{"compound": "freestanding Hf0.5Zr0.5O2 membrane with (101) faces and 5 cation layers, derived from the polar oIII polymorph (Pca2_1)", "system": "polarization along the c axis, alternating Hf/Zr layers, bare surfaces", "method": "one-shot HSE06 on r²SCAN+rVV10 orbitals and geometries", "remark": "this method missed its lab check; it may have no barrier to the lower form; only metastable; the k-mesh can miss a band edge", "bulk-referenced ionization potential of the positively polarized surface [eV]": 6.99, "ionization energy from the bulk VBM at the negative polar surface [eV]": 8.02}
{"compound": "a free-standing (-111) film of 5 cation layers cut from monoclinic (P21/c) HfO2", "system": "with 1 HF taken up on each face per 44 Å² cell", "method": "r²SCAN+rVV10", "remark": "not checked against measurements; sensitive to the arrangement of H; the k-mesh can miss a band edge", "ionization energy of the surface with the higher vacuum level [eV]": 7.56, "surface ionization potential on the side where the vacuum level lies lower [eV]": 6.84, "electron affinity (E_vac − E_C), higher-E_vac face [eV]": 2.94, "electron affinity χ at the face with the lower vacuum level [eV]": 2.21, "computed energy band gap (counting any surface states) [eV]": 4.63}